Computed values

Calculations on a Co substitutional on Cr in CaCr2B6 [Immm, No. 71] (1 out of 6) with PBEsol (remark: doubtful: the average over energy may be far from the value at the Fermi level itself, and can even change the other way) yield a density of electronic states g(E) within roughly 0.4 eV on either side of the Fermi level of 0.427 states/eV per atom. Calculations on a (110) film of IrCoAl2 (about 10 Å thick, with Si for the outermost Al) with PBEsol yield an average nearest-neighbor distance ⟨dNN⟩ of 2.453 Å, a height difference Δz between the highest and lowest atoms of 8.433 Å and a shortest interatomic distance between a substituted site and the remainder of the film of 2.405 Å. With r2SCAN, we obtain for InGaB4As6 [Cm] a longitudinal acoustic velocity (polycrystalline average) of 6.197 km s⁻¹, a vt (polycrystal) of 3.809 km s⁻¹ and a Debye temperature derived from elastic moduli of 486.3 K. With BEEF-vdW, we obtain for a neutral Ir monovacancy (site 3 of 4) in Sc2ZrIr9 [P4/mmm, No. 123] (24-site supercell, all Δμ = 0 relative to the elemental phases) (remark: doubtful: it includes the strain energy of another functional's geometry) an energy of formation of 2.22 eV. With SevenNet-l3i5 (machine-learned potential), we obtain for a Sn substitutional on Al in Cu2GaAlSe4 [I-42m, No. 121] (1 out of 5) a substitution energy E_sub of 1.57 eV. Calculations on TaSiP [P4/nmm, No. 129] with r²SCAN+SOC yield a calculated Eg of 0.00 eV. Calculations on La3Pt4Zn3Cd [Cm, No. 8] with PET-OMAD-S (machine-learned potential) yield a formation energy from the elements of -0.83 eV per atom. With HSE06+D3(BJ), we obtain for a sheet of Ti2Pt3Se10 [C2/m, No. 12] (N = 2 layers) a calculated direct band gap of 0.717 eV. Calculations on the (001) surface of UCrO4 [P21/c] (5.3 Å film) with PBEsol yield a surface formation energy of 1.03 J m-2. With HISS+SOC, we obtain for a (010) slab of CsZnInP2 [C2/m, No. 12] (8.3 Å slab) a calculated direct band gap of 1.516 eV. Calculations on a neutral Sb vacancy (site 2 of 3) in Sr2PtNi3Sb4 [P-4m2] (30-atom cell) with HSE06 yield a density of electronic states g(E) within roughly 0.4 eV on either side of the Fermi level of 0.419 states/eV per atom. Calculations on a Sb substitutional on Ge in Y8CGe3Te4 [R-3m, No. 166] (1 out of 6) with PBEsol yield a substitution energy E_sub of -0.52 eV. Calculations on Be2Zn3SSe4 [Cm, No. 8] with r2SCAN (remark: doubtful) yield a reciprocal of the direction-averaged inverse hole effective mass of 0.392 m₀. Calculations on a (11-20) slab of Sc2In2S [R-3m, No. 166] (5.2 Å slab) with r2SCAN yield a density of electronic states g(E) within roughly 0.2 eV on either side of the Fermi level of 0.767 states/eV per atom. With r²SCAN+D3(BJ), we obtain for a Ge substitutional on Nb (site 1 of 2) in NbSe2 [P63/mmc, No. 194] (1 out of 12) a density of electronic states g(E) within roughly 0.4 eV on either side of the Fermi level of 0.578 states/eV per atom. Calculations on Mg8Al4Ta4SeN15 [P1, No. 1] with PBEsol (remark: doubtful: the moment doesn't fit the electron count, so bands are partly filled on this k-mesh) yield a largest atomic spin magnetic moment of 0.163 μB. With SG4, we obtain for YRh2Pt [C2/m] a density of electronic states g(E) within roughly 0.4 eV on either side of the Fermi level of 0.714 states/eV per atom. With BLYP, we obtain for a (311) slab of Ag [Fm-3m, No. 225] (15.9 Å slab) (remark: doubtful) a work function φ of 4.05 eV. In experiments on Ag (Fm-3m), the work function is 4.64 eV. With rev-vdW-DF2, we obtain for Sn substituting for Ga in TiRhPdGa [I-4m2] (1 in 8) a density of electronic states g(E) within roughly 0.4 eV on either side of the Fermi level of 0.615 states/eV per atom. With HSE06, we obtain for an Y substitutional on Ca (16-fold site) in Ca3Au2Ga7 [C2/m, No. 12] (1 out of 9) a density of electronic states g(E) within roughly 0.4 eV on either side of the Fermi level of 0.295 states/eV per atom. Calculations on a Pt substitutional on Pd in TaPd2 [Immm, No. 71] (1 out of 18) with optPBE-vdW (remark: doubtful: it includes the strain energy of another functional's geometry) yield a substitution energy E_sub of -0.54 eV. With r²SCAN+rVV10, we obtain for a neutral As monovacancy in LaPtAs [P63/mmc, No. 194] (simulation box of 36 atoms) a density of electronic states g(E) within roughly 0.4 eV on either side of the Fermi level of 0.294 states/eV per atom. With r²SCAN+rVV10, we obtain for neutral interstitial Br in FeOBr [P2/c, No. 13] (simulation box of 24 atoms) (remark: doubtful: the moment doesn't fit the electron count, so bands are partly filled on this k-mesh) a net spin magnetic moment per cell of 0.560 μB and a largest atomic spin magnetic moment of 3.828 μB. Calculations on neutral interstitial Na in C14 Laves phase KNa2 (supercell of 36 atoms, under potassium-rich conditions) with PBEsol yield an energy of formation of 0.60 eV.